Computed values

compound & symmetry & system & theory & result & observed \\
\hline
trigonal CoMo3N4 & P-3m1 & spin-restricted & PBE & volumetric mass density 8.71 g cm⁻³; cohesive energy per atom 5.89 eV per atom; DOS at EF 0.62 per eV per atom & - \\
P-AuBr & - & - & r²SCAN+D4 & volumetric mass density 8.24 g cm⁻³; formation energy with respect to competing phases -4 meV/atom & AuBr (phase not stated): density = 7.9 g/cm³ \\
orthorhombic O3RuSr & Pnma & - & r2SCAN & volumetric mass density 6.48 g cm⁻³; formation energy with respect to competing phases -19 meV/atom; cohesive energy per atom 5.37 eV per atom; DOS at EF 0.24 per eV per atom & density = 6.484 g/cm³ (orthorhombic) \\
orthorhombic BaFe2OS2 & Pmmn & - & r2SCAN & volumetric mass density 4.43 g cm⁻³; cohesive energy per atom 4.85 eV per atom & - \\